r²SCAN molecular dynamics run on bare β-Si3N4(10-10) after 2 N → 3 O substitution at 6.0 nm⁻², recoil ejection of Si from the surface, kick along the outward normal to the Si atom, which has 4 Si-O bonds to the surface and lies 2.42 Å below the highest atom, 1.32 nm² cell at 0 K (remark: not checked against measurements) finished: estimated residual outward kinetic energy of Si after escape, for a recoil energy of 26.19 eV = 0.16 eV, estimated residual outward kinetic energy of Si after escape, for a recoil energy of 29.26 eV = 4.72 eV